First-principles data

r²SCAN, from the Fermi surface gives Ga2GePt2 (#164) a ⟨ω_p⟩ of 5.33 eV.